First-principles data

* monoclinic hafnium dioxide, Nb–F defect pair (Nb(Hf)–F(O)), charge -1, spin 1/2, on the O site with 3 Hf at a mean 2.08 Å, about C1 symmetry, nucleus: Hf with 7 O at 2.05 to 2.26 Å, 5.69 Å from the atom with the most spin: r2SCAN on HSE06 geometries (remark: this charge is never the stable one) net spin on the atom (in its Voronoi cell) -0.006 electrons
* α-quartz silicon dioxide (space group P3221), Li–B defect pair (Li(i)–B(Si)), charge -1, spin 1/2, about C1 symmetry, nucleus: Si with 4 O at 1.60 to 1.63 Å, 3.17 Å from the atom with the most spin: r2SCAN on HSE06 geometries (remark: this charge is never the stable one; the isotropic part lacks core polarization) isotropic ²⁹Si hyperfine coupling a -35.4 MHz, axial ²⁹Si hyperfine coupling b (A∥ = a + 2b) -2.39 MHz
* diamond-cubic germanium (space group Fd-3m), C–Bi defect pair (C(Ge)–Bi(Ge)), at the measured lattice, charge 0, spin 1/2, about C3v symmetry, nucleus: Ge with 4 Ge at 2.45 Å, 8.37 Å from the atom with the most spin, mean of 3 alike: DD-PBE0 on HSE06 geometries (remark: the isotropic part lacks core polarization) isotropic ⁷³Ge hyperfine coupling a -12.0 MHz, axial ⁷³Ge hyperfine coupling b (A∥ = a + 2b) -0.55 MHz
* single H-MoTe2 sheet lying on a polar single sheet of CuGaP2Se6, √3×√3 on 1×1 cells, rotated by 30°, the polar layer strained to fit, the polar layer's dipole towards H-MoTe2, which lies on its side with the Cu: optB86b-vdW (remark: not checked against measurements; the polarity is only the starting one, as the polar layer doesn't keep both) valence band offset (H-MoTe2's edge minus the polar layer's) -0.056 eV, valence band edge of H-MoTe2 relative to the vacuum below the polar layer -5.006 eV, conduction band offset (H-MoTe2's edge minus the polar layer's) 0.460 eV, conduction band edge of H-MoTe2 relative to the vacuum below the polar layer -3.836 eV
* lone Ni adatom on stepped Pd(111) at the B step (triangular microfacet): transition-state theory on r2SCAN+rVV10 with PBEsol's prefactor (remark: this method missed its lab check on barriers; the slab's magnetism may be an artefact) rate per path of hopping on the terrace (25 °C) 4.2e+09 s⁻¹, rate per path of hopping on the terrace (100 °C) 1.6e+10 s⁻¹, rate per path of hopping on the terrace (250 °C) 6.8e+10 s⁻¹
* α-Al2O3 (space group R-3c), Ge on Al's site next to Si on Al's site, charge +1, spin 1/2, about C1 symmetry, nucleus: O with 3 Al at 1.85 to 1.95 Å and 1 Ge at 2.14 Å, 2.14 Å from the atom with the most spin: r2SCAN on HSE06 geometries (remark: this charge is never the stable one) quadrupole coupling eQVzz/h of ¹⁷O 2.08 MHz, net spin on the atom (in its Voronoi cell) 0.072 electrons
* β-silicon nitride, H–Mg defect pair (H(i)–Mg(Si)), charge-state-specific ground-state geometry: DD-r2SCAN (remark: not checked against measurements) transition level above valence band (0/-1) 1.29 eV, pressure coefficient of the transition level's height above the valence band (0/-1) 0 meV/GPa, pressure coefficient of the transition level's depth below the conduction band (0/-1) 14 meV/GPa
* gaseous Nb(NH2)2, name: diamidoniobium: G0W0@ωB97X-D3(BJ)//ωB97X-D3(BJ) (remark: not checked against measurements) binding energy of occupied level 7 (counted from the highest, with levels of like energy grouped) 13.4 eV, binding energy of occupied level 8 (counted from the highest, with levels of like energy grouped) 16.1 eV, binding energy of occupied level 9 (counted from the highest, with levels of like energy grouped) 25.6 eV, binding energy of occupied level 10 (counted from the highest, with levels of like energy grouped) 38.2 eV
* bare monoclinic ZrO2(-111), ordered monolayer of the phosphonic acid C12H24F3O3P (R-PO(OH)2 → RPO3H* + H*, R = 12,12,12-trifluorododecyl, H* on a surface anion), 2.25 molecules per nm², 1 per cell: optB88-vdW on rev-vdW-DF2 geometries (remark: not checked against measurements; protons moved, so the layer isn't quite the equation's product) reaction energy per molecule (from the uncoated surface and the gas, negative if favourable) -4.68 eV
* Ru(0001) surface with a monolayer of hydrogen adsorbed at fcc hollow sites, surface Ru atom (bonded to 4 H and 9 Ru; 0.1 Å above the adsorbate-free surface's top heavy atom) beside intact adsorbed CF, areal coverage of 0.99 per square nanometer: r2SCAN+rVV10 (remark: at best metastable, as a reacted form is lower; a bond of the surface opens) shortest bond length Ru-H 1.59 Å, longest bond length Ru-H 1.82 Å, shortest bond length Ru-Ru 2.71 Å, longest bond length Ru-Ru 2.75 Å
* diamond cubic silicon (space group Fd-3m), S–Pt defect pair (S(Si)–Pt(Si)), charge +1, spin 1/2, about C1 symmetry, nucleus: Si with 4 Si at 2.35 to 2.37 Å, 5.97 Å from the atom with the most spin: PBEsol on HSE06 geometries net spin on the atom (in its Voronoi cell) 0.019 electrons
* polar o-HfO2 with 6.25% of the cations replaced by Sc and 1.56% of the O sites left vacant as compensation, (111) film, biaxial strain ε = +1%, one Hf30Sc2O63 quasirandom cell, lowest-lying unconstrained +P to −P path found, 32 f.u.: HSE06 on r2SCAN+rVV10 geometries (remark: not checked against measurements) switching barrier 46.1 meV per formula unit
* rutile stannic oxide, Sb–N defect pair (Sb(Sn)–N(O)), charge +1, spin 1/2, about Cs symmetry, nucleus: Sn with 5 O at 2.04 to 2.13 Å and 1 N at 2.14 Å, 2.14 Å from the atom with the most spin: DD-PBE0 on HSE06 geometries (remark: the isotropic part lacks core polarization) isotropic ¹¹⁹Sn hyperfine coupling a 306 MHz, axial ¹¹⁹Sn hyperfine coupling b (A∥ = a + 2b) 9.55 MHz
* Ga dangling bond (backed by three N) with added SH near the interface of Al2SiO5 on GaN(0001), 0.8 Å from the Al2SiO5/Ga-face GaN(0001) interface (interface 1), on the GaN side: HSE06 (remark: one site in one model; the passivant also bonds to other atoms; its depth differs with its charge) net spin moment (charge state 0) 0.00 μB
* amorphous InGaO_x (In/Ga = 2/1), Ga atom (bonded to 5 O; 3.91 Å from the defect) at an O vacancy (charge +2; the missing O was bonded to 3 In and 1 Ga; nearest metals Ga at 1.8 Å, In at 2.1 Å, In at 2.1 Å, In at 2.6 Å and Ga at 3.8 Å): LAK on r2SCAN geometries (remark: such values missed their lab check; a learned potential made the glass; includes a lasting rearrangement of the glass) quadrupole coupling C_Q of ⁷¹Ga 7.9 MHz
* an O vacancy near the interface of amorphous HfO2 on amorphous Al2O3, 4.1 Å into the amorphous HfO2 from interface 1, at a site bonded to 3 Hf: TASK (remark: one site in one model; not converged with the cell's size; a lower structure may be missing; the same calculation in HSE06 missed its lab check) effective correlation energy U (charge +1) 0.43 eV
* Si-Ge bond breaking by F⁻(aq) in SiGe modeled as a SiH2(GeH3)-GeH3 cluster, 6 additional explicit water molecules, 1 M etchant, associative mechanism: PBE0-D3(BJ)/SMD//B3LYP-D4 (remark: this method missed its lab check; ωB97M-V's barriers for Ge and SiGe are far above those from measured etch rates) Gibbs energy barrier at 25 °C (largest rise from the reactants or any minimum reached first) 84.8 kJ/mol, log10 of the Eyring rate per bond in s⁻¹ (25 °C, 1 mol/L of etchant) -2.1
* otherwise bare InN(11-20), reaction H2O(g) + CH3* → OH* + CH4(g) (exchange with a surface group; the molecule's H atom bonds to the surface group's C atom, and the rest of the molecule stays on the surface) at a surface In atom, neighbouring N site occupied by H, cell area 1.40 nm²: r2SCAN+rVV10 (remark: not checked against measurements) adsorption energy before reaction (negative if bound) -1.44 eV, reaction energy (from the separated reactants to the separated products) -0.25 eV
* bare β-Ga2O3(010), Cl atom (bonded to 2 Ga of the surface; one of 2 alike) of reacted Si2Cl6 (split into Cl4Si2 (on O) and 2 × Cl (on Ga)), coverage 0.73 per nm²: PBEsol ΔSCF on r2SCAN+rVV10 geometries (remark: its lab check passed, but had no case like this; the surface is metastable, as it has a lower form; other products may be lower) core-level Cl 2p3/2 binding energy (from the vacuum level of the adsorbate-free surface, calibrated to one measured line) 205.26 eV
* reaction IrO(MeCp)* → Ir(MeCp)* + O* on Ir(211): harmonic transition-state theory on rev-vdW-DF2 (remark: this method missed its lab check on barriers; an adsorbate's ring lies on the surface, and has nearly left its metal) log10 of the forward rate constant in s⁻¹ (200 °C) 9.0, log10 of the forward rate constant in s⁻¹ (300 °C) 9.7, log10 of the forward rate constant in s⁻¹ (400 °C) 10.1
* amorphous In-Ga oxide (In:Ga = 1:5), O atom (of a hydroxyl; neighbours Ga at 1.96 Å (which has 5 O), Ga at 2.20 Å (6 O), In at 2.34 Å (4 O); H at 0.970 Å; 0.97 Å from the defect) at interstitial H (charge -1; as a hydroxyl; nearest metals Ga at 2.3 Å, Ga at 2.7 Å, Ga at 2.7 Å, Ga at 2.7 Å and In at 2.8 Å): r2SCAN ΔSCF (remark: a learned potential made the glass; metals trap two of the electrons, and in HSE06 such forms are almost never as stable as charge +1; includes a lasting rearrangement of the glass; without the cell's charged background, about 0.2 eV higher per unit of positive charge) core-level O 1s binding-energy shift (relative to its element's mean in the defect-free film) 1.02 eV
* non-crystalline CaMgSi2O6, reaction Mg-O + NH3 → Mg-NH2 + H-O of one molecule with one Mg-O bond, one 1.99-Å bond chosen as typical, the Mg under attack bonded to 5 O, the departing O to 1 Si, 1 Mg and 1 Ca at 101° and 114° to that bond: r2SCAN on r2SCAN+rVV10 geometries (remark: barely checked against measurements; a learned potential made the glass; other bonds change too; probably about 0.2 eV too low, to judge by coupled cluster on molecules; the search is unsure in glasses with a metal; includes the molecule's move from another atom, where it may react more easily; the product is barely a minimum) activation barrier (from the molecule's lowest state beside the bond) 1.99 eV
* transition state of the gas-phase protolysis Ni(Me-amd)2 + N2H4 → Ni(Me-amd)(NH2NH) + HMe-amd, singlet path; HMe-amd: N,N'-dimethylacetamidine, Me-amd: N,N'-dimethylacetamidinate: ωB97X-D3(BJ) H-N distance (forming bond) 1.23 Å, H-N Mayer bond order (forming bond) 0.54
* bare tetragonal SrTiO3(001), TiO2-ended, ordered monolayer of the amine C10H6F17N (R-NH2 → RNH2*, R = 1H,1H,2H,2H-perfluorodecyl): rev-vdW-DF2 (remark: this kind of calculation missed its lab check) packing density with the lowest energy per molecule (out of 1.65, 2.2 and 3.3) 1.65 molecules/nm²